Calculated properties

[DFT-PBEsol] CrWMn2O8 (space group C2/m, No. 12), superlattice period 2 + 2: largest single-site spin moment (m_max) = 4.094 μ_B